Simulation summary

formula, space group, system, method, n-type carrier mobility at 900 K computed with AMSET [cm²/Vs], AMSET-calculated n-type mobility at 900 K along the axis with the second-highest mobility [cm²/Vs], polar optical phonon (POP) fraction of intrinsic electron scattering at 900 K [%], polar optical phonon scattering rate of electrons in the pure crystal at 900 K [per ps], AMSET carrier mobility at an n-type doping level of 10¹⁹ cm⁻³ and T = 900 K [cm²/Vs], AMSET n-type conductivity at 900 K for n = 10¹⁹ cm⁻³ [S/cm]
Ag2MoO4, Fd-3m, "temperature: 900, bands: hse06, carriers: electrons, doping: 19", "AMSET without the carriers' screening of phonons (r2SCAN's bands fitted to HSE06's, with spin-orbit coupling)", 1, 1, 93, 899.4, 1, 1
trigonal Mg₆As₃P, P3̄m1, "temperature: 900, bands: hse06, carriers: electrons, doping: 19", "AMSET without the carriers' screening of phonons (r2SCAN's bands fitted to HSE06's, with spin-orbit coupling)", 22, 21, 94, 230.7, 21, 34